Simulation summary

With B2GP-PLYP-D3(BJ)//ωB97X-D3(BJ), we obtain for gaseous Nb(tBu)Cl4 (name: (tert-butyl)tetrachloroniobium) (remark: not checked against measurements) a VIE of 9.61 eV, an adiabatic ionisation potential (AIP) for forming the cation as weakly bound fragments of 7.72 eV, an EA (vertical) of 2.29 eV, an adiabatic EA of 2.65 eV and a vertical electron detachment energy of the anion of 2.85 eV.